Computed values

DFT-HSE06 gives CsErCdTe3 (Cmcm) (remark: 4f levels left out) a calculated Eg of 2.27 eV.
an optimally tuned hybrid with spin-orbit coupling gives BaZnO2 (P3121) a calculated Eg of 4.69 eV.
HSE06+D3 gives Cd3Te2Se (Cc, #9) a calculated lowest direct bandgap of 1.55 eV, a calculated band gap in the presence of spin-orbit coupling of 1.31 eV, a D_calc of 5.91 g/cm^3 and an energy above the convex hull of competing phases of 7 meV per atom.
DD-r2SCANH with spin-orbit coupling gives Cd2GeSiP4 (I-4, #82) a difference between the lowest direct and fundamental band gaps (E_dir − Eg) in DD-r2SCANH of 0.00 eV.
r2SCAN+rVV10 gives ZrRhCu2 (I4/mmm, #139) a volume of 14.3 Å³ per atom.
DFT-r2SCAN predicts that the (100) surface plane of Nd7Se8 (Fm-3m, #225) (remark: on the NdSe side of (100), next to Nd) has a r2SCAN activation energy for dissociation of adsorbed H2 of 1.13 eV, a DFT-r2SCAN reaction barrier for H2 dissociation starting from the free molecule and clean surface of 1.008 eV, an energy of dissociatively adsorbed H2 with adjacent fragments, using the r²SCAN functional of 0.44 eV and a r2SCAN transition-state energy for H2 dissociation of 1.01 eV.
r2SCAN+rVV10 gives Ti3SnO8 (Cmmm) a modulus of elasticity in shear of 112 GPa and a Young's modulus of 289 GPa.
DFT-r2SCAN predicts that Sr2PtAs2 (Cmc21, #36) has a D_calc of 6.72 g/cm^3, an energy above the convex hull of competing phases of 32 meV per atom and an atomisation energy per atom of 4.19 eV/atom.